Q: What does r²SCAN+rVV10 give for Zr0.45Sc0.29Ta0.19Mg0.07O1.88 glass (remark: a learned potential made the glass)?
A: The Cahill minimum lattice thermal conductivity at room temperature is 1.1 W m⁻¹ K⁻¹, the high-T Cahill-Watson-Pohl minimum thermal conductivity is 1.3 W m⁻¹ K⁻¹, the longitudinal elastic wave speed is 5.87 km/s and the transverse acoustic velocity is 3.07 km/s.

Task: estimate the r²SCAN+rVV10 result for Si–H glass (73 at.% Si and 27 at.% H, ρ = 2.068 g/cm³) (remark: a learned potential made the glass).
Answer: Cahill minimum lattice thermal conductivity at room temperature 1.0 W m⁻¹ K⁻¹, high-T Cahill-Watson-Pohl minimum thermal conductivity 1.2 W m⁻¹ K⁻¹, longitudinal elastic wave speed 6.68 km/s and transverse acoustic velocity 3.81 km/s

Q: What does r²SCAN+rVV10 give for Ti0.68Bi0.32O1.84 glass (remark: a learned potential made the glass)?
A: The ⟨Z*⟩ of Bi is 4.60 e, the ⟨Z*⟩ of O is -2.72 e and the ⟨Z*⟩ of Ti is 5.15 e.

Q: What does r²SCAN+rVV10 give for Ti0.62Bi0.17Te0.21O1.915 glass (remark: a learned potential made the glass)?
A: The constant-volume specific heat (harmonic approximation, 100 K) is 0.191 J/g·K, the constant-volume specific heat (harmonic approximation, 150 K) is 0.284 J/g·K, the constant-volume specific heat (harmonic approximation, 200 K) is 0.356 J/g·K, the constant-volume specific heat (harmonic approximation, 250 K) is 0.410 J/g·K, the constant-volume specific heat (harmonic approximation, 300 K) is 0.449 J/g·K and the constant-volume specific heat (harmonic approximation, 400 K) is 0.500 J/g·K.